Calculated properties

Formula, System, Functional, Remark, Result
alpha-cristobalite SiO2 (101) surface carrying 4.9 × 10¹⁴ single silanols/cm², "band of the Si-O stretch of O bonded to Hf and Si (mixed with the Hf-O stretch of O bonded to Hf and Si; one mode per cell) at the reacting site after the step O-HfCl3* + H → O-HfCl2* + HCl (earlier: HfCl4 binds at O-H and loses Cl as HCl), cell area 1.6 nm²", r2SCAN+rVV10, the product may have lower forms, average length of the stretching bonds 1.608 Å; axial component of the bond's Cartesian interatomic force constant 26.0 eV/Å²; proportion of the band due to the named motion 58 %
Si(001)-2×1 with all other surface sites capped by H, "band of the Si-Cl stretch of Cl bonded to Si (one mode per cell) at the reacting site before the step Cl* + H* → HCl(g) (with one atom from each of two neighbouring top atoms that aren't dimerised (SiH-Cl and GeH-H); each site atom also has an outer H), cell area 2.4 nm²", r2SCAN+rVV10, -, average length of the stretching bonds 2.072 Å; axial component of the bond's Cartesian interatomic force constant 13.7 eV/Å²
clean Ru(0001) surface, "band of the symmetric Ru-C stretch of CH3 bonded to three Ru (one mode per cell) at the reacting site before the step Me* → CH2* + H* (earlier: Me is adsorbed alone), cell area 1.0 nm²", r2SCAN+rVV10, -, average length of the stretching bonds 2.286 Å; axial component of the bond's Cartesian interatomic force constant 2.1 eV/Å²
Si0.5Ge0.5(100)-(2×1) with the single dangling bond of every dimer atom passivated by H, "band of the Ge-H stretch of GeH bonded to three Si (one mode per cell) at the reacting site before the step Si-H* + Hf(NEtMe)4 → Si-Hf(NEtMe)3* + HNEtMe, cell area 1.2 nm²", PBEsol, one random arrangement of the alloy, average length of the stretching bonds 1.547 Å